Computed values

4H-SiC, doped with 10^20.7 cm⁻³ Al, grown at 2200 °C with anion share 0.7 / VASP (PBEsol with hybrid band edges) / log10 of the holes per cm³ 18.22 / acceptor level 0.354 eV / log10 of the compensating charge per cm³ 19.37 / supersaturation 0.305 eV
ZnTe, doped with 10^16.3 cm⁻³ Li, grown at 1000 °C with anion share 0.55 and 10^0 bar of hydrogen, annealed at 450 °C / our DFT code (r²SCAN) / log10 of the holes per cm³ 18.67 / log10 of the compensating charge per cm³ 13.31 / log10 of the solubility per cm³ 20.60 / supersaturation -1.29 eV
zinc-doped GaSb with a dopant concentration of 10^18.6 cm⁻³, annealed at 400 °C after growth at 400 °C, an anion share of 1 and a hydrogen partial pressure of 10^−1 bar / VASP (PBEsol with hybrid band edges) / log10 of the holes per cm³ 18.60 / acceptor level 0.0107 eV / log10 of the compensating charge per cm³ 13.47 / supersaturation -0.551 eV
650 °C-grown WS2 + 20% MoS2 alloy (anion share 0.75, Nb dopant at 10^17.4 atoms/cm³) / VASP (PBEsol) / log10 of the holes per cm³ 17.12 / acceptor level 0.107 eV / supersaturation -1.17 eV
ZnTe with 20% CdTe, doped with 10^18.9 cm⁻³ Li, grown at 950 °C with anion share 1 / VASP (PBEsol) / log10 of the holes per cm³ 19.39 / acceptor level 0.0457 eV / supersaturation -0.657 eV
Si with 5% Ge, doped with 10^18.1 cm⁻³ B, grown at 650 °C with 10^−1 bar of hydrogen, annealed at 300 °C / VASP (PBEsol) / log10 of the holes per cm³ 18.07
SnS with 10^18.9 potassium dopant atoms per cubic centimetre, synthesized at 475 °C with the anion share set to 1 / VASP (PBEsol with hybrid band edges) / log10 of the holes per cm³ 19.27 / acceptor level 0.00140 eV / log10 of the compensating charge per cm³ 12.58 / supersaturation -0.128 eV
GaSe with 10^16.55 zinc dopant atoms per cubic centimetre, synthesized at 550 °C with the anion share set to 1 / VASP (PBEsol with hybrid band edges) / log10 of the holes per cm³ 15.53 / supersaturation 0.0565 eV
ZnSe, doped with 10^18.3 cm⁻³ Li, grown at 1000 °C with anion share 1 / VASP (PBEsol with hybrid band edges) / log10 of the holes per cm³ 17.11 / supersaturation -0.546 eV
WS2 with 10^20.7 niobium dopant atoms per cubic centimetre, synthesized at 1050 °C with the anion share set to 0.87 / VASP (PBEsol with hybrid band edges) / log10 of the holes per cm³ 20.70 / supersaturation 0.135 eV
beryllium-doped GaAs with a dopant concentration of 10^19.6 cm⁻³, annealed at 725 °C after growth at 900 °C, an anion share of 1 and a hydrogen partial pressure of 10^−1 bar / VASP (PBEsol) / log10 of the holes per cm³ 19.60 / log10 of the solubility per cm³ 20.65 / supersaturation -0.578 eV
boron-doped silicon with a dopant concentration of 10^19.3 cm⁻³, grown at 1200 °C under a hydrogen partial pressure of 10^0 bar and subsequently annealed at 600 °C / our DFT code (r²SCAN) / log10 of the holes per cm³ 19.30 / acceptor level 0.0274 eV / log10 of the solubility per cm³ 20.15 / supersaturation -0.333 eV